Simulation summary

Within GGA-PBEsol, the (11-20) surface of hcp Ru (P63/mmc) (8.2 Å film) is found to have a density of states within about 0.2 eV of the Fermi level of 1.482 states/eV per atom.

The (100) surface of TiW (Cmmm) (4.7 Å film) was studied in LDA, where its density of states within about 0.2 eV of the Fermi level equals 1.075 states/eV per atom.

Within WC, α-elemental tin (remark: doubtful) is found to have a density of states within about 0.2 eV of the Fermi level of 0.062 states/eV per atom.

Within GGA-PBE, Sn$_{8}$CuAu (0 1 0) (C222, #21) (5.9 Å film) (remark: doubtful) is found to have a density of states within about 0.2 eV of the Fermi level of 0.440 states/eV per atom.

Within LDA, GeIn$_{2}$Te$_{4}$ (R$\bar{3}$m, #166) is found to have a density of states within about 0.2 eV of the Fermi level of 0.255 states/eV per atom.

Within GGA-PBE, the (010) surface of IrPd2 (Cmmm) (11.6 Å film) is found to have a density of states within about 0.2 eV of the Fermi level of 1.692 states/eV per atom.

TiNbAlC (P63mc) was studied in GGA-PBE, where its density of states within about 0.2 eV of the Fermi level equals 0.350 states/eV per atom, its shear modulus (Hill average) equals 115.0 GPa, its Young's modulus (Hill average) equals 278.0 GPa, its elastic constant C11 equals 315.8 GPa, its elastic constant C12 equals 85.95 GPa and its elastic constant C13 equals 89.22 GPa.

Within WC, the (001) surface of NiH (Fm-3m) (5.6 Å film) (remark: doubtful) is found to have a density of states within about 0.2 eV of the Fermi level of 0.618 states/eV per atom.

Within GGA-PBEsol, the (110) surface of CdSnS2 (P4/mmm) (8.4 Å film) is found to have a density of states within about 0.2 eV of the Fermi level of 0.106 states/eV per atom.

Within LDA, the (010) surface of Zr3TiN2 (Amm2) (3.8 Å film) is found to have a density of states within about 0.2 eV of the Fermi level of 0.892 states/eV per atom.

Within LDA, the (11-20) surface of CaAl2Si2 (P-3m1) (6.2 Å film) is found to have a density of states within about 0.2 eV of the Fermi level of 0.282 states/eV per atom.

TiHfN$_{2}$ (10$\bar{1}$0) (P$\bar{3}$m1, #164) (5.3 Å film) was studied in GGA-PBE, where its density of states within about 0.2 eV of the Fermi level equals 0.302 states/eV per atom.

Within GGA-PBE, Ti$_{5}$Te$_{4}$ (0 0 1) (I4/m, #87) (7.4 Å film) is found to have a density of states within about 0.2 eV of the Fermi level of 1.418 states/eV per atom.

Within LDA, Ag$_{3}$Au (11$\bar{2}$0) (R$\bar{3}$m, #166) (4.3 Å film) (remark: doubtful) is found to have a density of states within about 0.2 eV of the Fermi level of 0.429 states/eV per atom.

Within r²SCAN, Ti$_{2}$SeS (Imm2, #44) is found to have a density of states within about 0.2 eV of the Fermi level of 0.163 states/eV per atom.

A sheet of Pt3Te2 (I4/mmm) (3 layers) was studied in rev-vdW-DF2 (remark: doubtful), where its density of states within about 0.2 eV of the Fermi level equals 0.425 states/eV per atom.

Within PBE+U, rock-salt europous oxide (remark: doubtful) is found to have a density of states within about 0.2 eV of the Fermi level of 0.132 states/eV per atom and a spin polarisation near the Fermi level of 99.78 %.

NiPdGeSi (1 0 0) (Pmn2$_{1}$, #31) (7.0 Å film) was studied in GGA-PBE, where its density of states within about 0.2 eV of the Fermi level equals 0.389 states/eV per atom.

Sn$_{5}$Li$_{2}$ (1 0 0) (P4/mbm, #127) (10.2 Å film) was studied in GGA-PBEsol, where its density of states within about 0.2 eV of the Fermi level equals 0.500 states/eV per atom.

The (001) surface of TiAu4 (I4/m) (4.0 Å film) was studied in GGA-PBE, where its density of states within about 0.2 eV of the Fermi level equals 0.711 states/eV per atom.

A sheet of Hf2SSe2Te (Pm) (2 layers) was studied in PBE+D3(BJ) (remark: doubtful), where its density of states within about 0.2 eV of the Fermi level equals 0.100 states/eV per atom.

The (11$\bar{2}$0) face of calcium subnitride (Ca$_{2}$N) (R$\bar{3}$m, #166) (5.4 Å film) was studied in r2SCAN+D4, where its density of states within about 0.2 eV of the Fermi level equals 0.571 states/eV per atom.

Within GGA-PBEsol, HfCo$_{2}$Si$_{2}$ (1 0 0) (I4/mmm, #139) (5.5 Å film) is found to have a density of states within about 0.2 eV of the Fermi level of 1.012 states/eV per atom.

Within GGA-PBE, Cu2Sb-type manganese aluminum germanide (1 0 0) (9.6 Å film) is found to have a density of states within about 0.2 eV of the Fermi level of 0.547 states/eV per atom, a spin polarisation near the Fermi level of -13.29 % and a largest spin moment on one atom of 2.612 μB.